[r2SCAN] W3Ta2Nb (space group P2/m): mean distance between the niobium site and the 8 closest atoms = 2.790 Å